| crystal | space group | case | experiment | theory | remark | result |
|---|---|---|---|---|---|---|
| In4Pd5Ni | C2/m | at the lattice parameters of NiAu5In4 | - | DFT-r2SCAN | - | bulk elastic modulus 65 GPa |
| Ti2WVC4 | R-3m | - | - | DFT-PBEsol | - | reflectivity at 589 nm 43.68 %; index of refraction n for 589 nm light 3.494; k (589 nm) 2.149; index of refraction n for 193 nm light 2.014; k (193 nm) 2.415 |
| Ga2In3As2Sb3 | Cm | - | - | PET-OMAD-S (machine-learned potential) | - | GH 23.01 GPa; E_VRH 59.50 GPa; Poisson's ratio (Hill) 0.293; Vickers hardness HV from an empirical formula 3.475 GPa; aggregate compressional wave velocity VP 3.738 km/s; polycrystalline transverse sound velocity 2.023 km/s |
| KAlTe2 | P42/m | - | - | DFT-HSE06 | - | calculated Eg 2.7 eV |
| silver cyanide | R3m | +1% (11-20) biaxial strain, out-of-plane dimension fixed | - | PET-OMAD-S+D3(BJ) (machine-learned potential) | doubtful: it relaxed to a cell whose proportions differ from the given one's by over 8% | total energy per atom referenced to zero strain 2.852 meV/atom; ⟨σ∥⟩ (tension positive) 2.672 GPa |
| alpha-Ga2O3 | R-3c | +1.2% biaxial strain in the (10-10) plane | - | MACE-MPA-0 (machine-learned potential) | - | total energy per atom referenced to zero strain 2.808 meV/atom; ⟨σ∥⟩ (tension positive) 3.716 GPa |
| In2SbAs | P-4m2 | uniaxially strained by +0.5% along [110] | - | DFT (LDA) | - | volume 31 Å3/atom |
| Ta2HfSe4 | C2/m | at the lattice parameters of TiTa2Se4 | - | DFT-r2SCAN | - | N(E) within ~0.2 eV of EF 0.450 states/eV per atom |
| Hf4C3N | Cmmm | - | - | LDA (VWN) | - | N(E) within ~0.2 eV of EF 0.173 states/eV per atom |
| antifluorite rubidium oxide | - | pressure: 1.5 GPa | - | evGW@r2SCAN | - | calculated Eg 3.7 eV |
| In2AgAsS2 | I-4m2 | - | - | mBEEF | - | volume 26 Å3/atom |
| carbon disulfide | Cmce | - | - | r2SCAN+rVV10 | - | volume 25 Å3/atom |
| Zn4Cd6Se2TeS7 | Pm | - | - | WC | doubtful: it includes the strain energy of another functional's geometry | enthalpy of formation -0.6 eV atom⁻¹ |
| PtTbP | F-43m | - | - | BEEF-vdW | without LO-TO splitting | maximum zone-center phonon frequency (no LO-TO splitting) 171 cm-1 |
| Al2InP2As | Imm2 | - | - | DFT-r2SCAN | - | hole effective mass (harmonic mean over directions) 0.291 mₑ |
| AlAg6Mg5 | Immm | - | - | DFT-r2SCAN | - | θD from the mean sound velocity 299.5 K |
| Ni3Co3WTa | Amm2 | - | - | EAM (force field) | without LO-TO splitting | maximum zone-center phonon frequency (no LO-TO splitting) 300 cm-1 |
| PbBa2S3 | P-3m1 | P3m1 atomic arrangement with 17% mixed pairs | - | CAM-B3LYP | doubtful: it includes the strain energy of another functional's geometry | relative energy taking the P-3m1 atomic ordering with 33% unlike-species pairs as zero 0.957 meV/atom |
| AlAs | Pa-3 | - | AlAs (F-43m): longitudinal speed of sound = 5.7 km/s (approximate, derived from GaAs/AlAs superlattice line frequencies with elastic model, along growth axis, Raman folded acoustic phonons); AlAs (sphalerite, F-43m): Debye temperature = 417 K; AlAs (zincblende, F-43m): Vickers hardness = 5 GPa | GFN1-xTB (tight binding) | - | Vickers hardness HV from an empirical formula 5.359 GPa; aggregate compressional wave velocity VP 5.118 km/s; polycrystalline transverse sound velocity 2.851 km/s; θD from the mean sound velocity 351.9 K |
| Hg3Pb2SSe4 | R3m | - | - | DFT (LDA) | doubtful: the cells may differ in a second way, such as a distortion that only some of them made, so their differences needn't come from the stated change | volume 28 Å3/atom |
| MgBaAsO4F | C2/c | - | - | DFT-PBEsol | - | enthalpy of formation -2.5 eV atom⁻¹ |
| B5PAs4 | R3m | - | - | SCAN | - | hole effective mass (harmonic mean over directions) 0.242 mₑ |
| Sn3Pb4S7 | Imm2 | - | - | HSE12 | - | calculated Eg 0.4 eV |
| Al4GaSb5 | I-4m2 | - | Al0.8Ga0.2Sb (alloy, F-43m): band gap = 1.49 eV (300 K, cast ingot, p-type 8.6e17 to 2.8e18 cm-3, optical) | DFT-HSE06 | - | calculated Eg 1.5 eV |
| C4H12Si | Pnma | - | - | rVV10 | - | hole effective mass (harmonic mean over directions) 2.085 mₑ |
| HfSb2 | Pnma | - | - | LAK | doubtful: it includes the strain energy of another functional's geometry | enthalpy of formation -0.3 eV atom⁻¹ |
| zinc-blende InP | F-43m | +6.75% shear strain between [001] and [110] | unstrained InP (F-43m): electron mass = 0.075 m_e (band edge) | DFT-HSE06 | - | effective mass of electrons 0.08 mₑ |
| Zn5HgS5Se | P3m1 | uniaxially strained by -0.8% along [0001] | - | DFT-HSE06 | - | a 3.924 Å; lattice parameter c 19.22 Å; theoretical density 4.969 g cm⁻³; average nearest-neighbour interatomic distance 2.370 Å; minimum first-shell distance around Se 2.433 Å; maximum first-shell Se–neighbour separation r_max 2.460 Å |
| AlInTi2 | P4/mmm | - | - | r2SCAN+SOC | - | enthalpy of formation -0.4 eV atom⁻¹ |
| Pd5V | Cmmm | (100)-plane biaxial strain: -0.8% | - | DFT (LDA) | - | calculated Eg 0.0 eV |
| Ni9PdFeMn | P4mm | - | - | PET-OMat-S (machine-learned potential) | - | bulk elastic modulus 181 GPa |
| LiGaSe2 | P-4m2 | - | - | DFT-PBEsol | without LO-TO splitting | maximum zone-center phonon frequency (no LO-TO splitting) 377 cm-1 |